Computed values

Crystal, Symmetry, Functional, Remark, Energy of mixing from InN and AlN in the Fm-3m structure [meV/atom]
AlIn3N4, Pm-3m, PBEsol+D3(BJ), doubtful: it includes the strain energy of another functional's geometry, 181.9